Calculated properties

* MgAgGa2 (space group I4/mmm, no. 139): r²SCAN colour CIELAB (L*) 93, colour CIELAB (a*) 0.00, colour CIELAB (b*) 0.00, colour CIELAB (C*) 0.00
* Sr2YPdO6 (space group Fm-3m): r²SCAN colour CIELAB (L*) 45, colour CIELAB (a*) 0.00, colour CIELAB (b*) -11, colour CIELAB (C*) 11
* CuAu (space group C2/m): r²SCAN colour CIELAB (L*) 84, colour CIELAB (a*) 1, colour CIELAB (b*) 9, colour CIELAB (C*) 9
* AlTeS2 (space group R-3m): r²SCAN colour CIELAB (L*) 74, colour CIELAB (a*) -1, colour CIELAB (b*) 28, colour CIELAB (C*) 28
* TbAg2Si2 (space group I4/mmm, no. 139): r²SCAN colour CIELAB (L*) 73, colour CIELAB (a*) 4, colour CIELAB (b*) 1, colour CIELAB (C*) 4
* Sc4PdAgZn2 (space group R-3m, no. 166): r²SCAN colour CIELAB (L*) 68, colour CIELAB (a*) 6, colour CIELAB (b*) 1, colour CIELAB (C*) 6
* Ti2VNi9 (space group P4/mmm): r²SCAN colour CIELAB (L*) 85, colour CIELAB (a*) 1, colour CIELAB (b*) -2, colour CIELAB (C*) 2
* Ag2Au6Sn (space group C2/m, no. 12): r²SCAN colour CIELAB (L*) 88, colour CIELAB (a*) 2, colour CIELAB (b*) 11, colour CIELAB (C*) 11
* LaNiPN (space group P4/nmm): r²SCAN colour CIELAB (L*) 60, colour CIELAB (a*) -2, colour CIELAB (b*) -6, colour CIELAB (C*) 7
* Mg2Zn2In (space group P4/mbm, no. 127): r²SCAN colour CIELAB (L*) 88, colour CIELAB (a*) 11, colour CIELAB (b*) -3, colour CIELAB (C*) 12
* Fe2Rh3Cu (space group P4/mmm, no. 123): r²SCAN colour CIELAB (L*) 83, colour CIELAB (a*) -2, colour CIELAB (b*) 3, colour CIELAB (C*) 4
* Y2AgGa2 (space group C2/m, no. 12): r²SCAN colour CIELAB (L*) 73, colour CIELAB (a*) 4, colour CIELAB (b*) 7, colour CIELAB (C*) 8
* Zn2InSb2 (space group I4/mmm): r2SCAN+rVV10 colour CIELAB (L*) 74, colour CIELAB (a*) 6, colour CIELAB (b*) -13, colour CIELAB (C*) 14
* RhIr2Pt2 (space group C2/m, no. 12): r²SCAN colour CIELAB (L*) 90, colour CIELAB (a*) 0.00, colour CIELAB (b*) 1, colour CIELAB (C*) 1
* Ba3Ir2Sn4 (space group C2/m, no. 12): r²SCAN colour CIELAB (L*) 71, colour CIELAB (a*) -2, colour CIELAB (b*) 1, colour CIELAB (C*) 2
* LaMgPt2Si2 (space group P-3m1): r²SCAN colour CIELAB (L*) 71, colour CIELAB (a*) 1, colour CIELAB (b*) 2, colour CIELAB (C*) 2
* Ba2SrGa2 (space group Immm, no. 71): r²SCAN colour CIELAB (L*) 73, colour CIELAB (a*) 2, colour CIELAB (b*) 2, colour CIELAB (C*) 3
* La2AgZn4In3 (space group P-4m2, no. 115): r²SCAN colour CIELAB (L*) 79, colour CIELAB (a*) 0.00, colour CIELAB (b*) 5, colour CIELAB (C*) 5
* Ir2PdZn6 (space group P-31m, no. 162): r²SCAN colour CIELAB (L*) 78, colour CIELAB (a*) 0.00, colour CIELAB (b*) 10, colour CIELAB (C*) 10
* Ti4WRu5 (space group P4/mmm, no. 123): r²SCAN colour CIELAB (L*) 81, colour CIELAB (a*) 0.00, colour CIELAB (b*) -4, colour CIELAB (C*) 4
* Sc2Cu3Ga4 (space group Cmce): r²SCAN colour CIELAB (L*) 79, colour CIELAB (a*) 4, colour CIELAB (b*) 7, colour CIELAB (C*) 9
* CaAgZnSn2 (space group I-4m2, no. 119): r²SCAN colour CIELAB (L*) 76, colour CIELAB (a*) -1, colour CIELAB (b*) -6, colour CIELAB (C*) 7
* ScBe5 (space group P6/mmm, no. 191): r²SCAN colour CIELAB (L*) 73, colour CIELAB (a*) 2, colour CIELAB (b*) 3, colour CIELAB (C*) 4
* La2Zn2N3 (space group C2/m, no. 12): r²SCAN colour CIELAB (L*) 58, colour CIELAB (a*) -3, colour CIELAB (b*) -4, colour CIELAB (C*) 5
* YCoC (space group P4/mmm, no. 123): r²SCAN colour CIELAB (L*) 74, colour CIELAB (a*) 0.00, colour CIELAB (b*) 0.00, colour CIELAB (C*) 0.00
* In4SbTe3 (space group I4/mmm): r2SCAN+rVV10 colour CIELAB (L*) 77, colour CIELAB (a*) -1, colour CIELAB (b*) -8, colour CIELAB (C*) 8
* BaCo2N2 (space group I4/mcm, no. 140): r²SCAN colour CIELAB (L*) 72, colour CIELAB (a*) 0.00, colour CIELAB (b*) 1, colour CIELAB (C*) 1
* Ti2CSe (space group R3m): r²SCAN colour CIELAB (L*) 70, colour CIELAB (a*) 5, colour CIELAB (b*) -1, colour CIELAB (C*) 5
* Pd12PtIn3 (space group P4/mmm, no. 123): r²SCAN colour CIELAB (L*) 82, colour CIELAB (a*) 0.00, colour CIELAB (b*) 0.00, colour CIELAB (C*) 1
* MgTi4Ir5 (space group P4/mmm): r²SCAN colour CIELAB (L*) 78, colour CIELAB (a*) 2, colour CIELAB (b*) 0.00, colour CIELAB (C*) 2
* LaCoAl (space group C2/m, no. 12): r²SCAN colour CIELAB (L*) 76, colour CIELAB (a*) 1, colour CIELAB (b*) -1, colour CIELAB (C*) 1
* Lu2Zn17 (space group R-3m): r²SCAN colour CIELAB (L*) 82, colour CIELAB (a*) 1, colour CIELAB (b*) -6, colour CIELAB (C*) 6